Crystal, Symmetry, Method, DOS at EF with SOC [per eV per atom]
monoclinic Ta₃Hf₂Ge₄, P2₁/c, r2SCAN, 0.34
orthorhombic Ag₂BaTeSe₄, I222, r2SCAN+rVV10, 0.03
Ba7Au4Zn, Cm, r2SCAN, 0.69
monoclinic SnCu₂Pd₆, C2/m, r2SCAN, 0.40